When a Ga atom (bonded to 5 O; 2.85 Å from the defect) at interstitial H (charge -1; as a hydroxyl; nearest metals Zn at 2.6 Å, In at 2.8 Å, Ga at 2.9 Å, Ga at 2.9 Å and In at 3.1 Å) in low-density a-InGaZnO₄ (ρ = 5.53 g/cm³) is calculated with r2SCAN meta-GGA (remark: such values missed their lab check; a learned potential made the glass; it may ionize in a larger cell; metals trap two of the electrons, and in HSE06 such forms are almost never as stable as charge +1), the ⁷¹Ga quadrupolar coupling constant C_Q is -16.0 MHz and the quadrupolar asymmetry parameter ηQ is 0.74.